First-principles data

According to r2SCAN+rVV10, I-42m Cu2ZnGeS4(001) on Cmc21 Ca3Ti2O7(110), fit 2 has a work of separation per unit area of 0.713 J m⁻², a minimum interfacial distance of 1.96 Å and an interface dipole potential step ΔV of 0.955 eV.
According to r2SCAN+rVV10 with HSE06 band edges, R3m NiS(02-21) on F-43m SiGe(110) (remark: this method failed a lab check: a barrier's change between two metals on one substrate) has an n-type barrier height of 0.854 eV and a p-type barrier height of 0.154 eV.
According to r2SCAN+rVV10 with HSE06 band edges, a bilayer with MoSTe on top of Bi2Te2S (remark: unreliable, as it has next to no gap) has a band offset CBM(MoSTe) − CBM(Bi2Te2S) of 1.41 eV.
At the r2SCAN+rVV10 level, the cubic Lu2Ti2O7(110)/cubic Y2Ti2O7(110) interface shows a work of separation per unit area of 2.70 J m⁻², a minimum interfacial distance of 1.93 Å and an interface dipole potential step ΔV of 0.278 eV.
At the r2SCAN with HSE06 band edges level, the InP(110)–Ca interface (remark: this method failed a lab check: a barrier's change between two contacts on one III–V crystal; this method failed a lab check: a barrier's change between two nitrides or other such compounds on Si or Ge) shows an n-type barrier height of 0.271 eV and a p-type barrier height of 1.07 eV.
According to r2SCAN+rVV10 with HSE06 band edges, a bilayer with MoSe2 on top of In2Se3-up (remark: this method failed a lab check: barrier for holes) has a band offset VBM(In2Se3-up) − VBM(MoSe2) of -1.12 eV.
According to r2SCAN+rVV10, Pm-3m TbZn(110) on C2/m SrBi2O4(100) (remark: this method failed a lab check: work of separation) has a work of separation per unit area of 1.22 J m⁻².
At the r2SCAN+rVV10 with HSE06 band edges level, the cubic LaH2(111)/rhombohedral KNdTe2(10-11) interface, coincidence cell 4 (remark: this method failed a lab check: a barrier's change between two metals on one substrate; 4f levels left out) shows an n-type barrier height of 0.0485 eV and a p-type barrier height of 1.54 eV.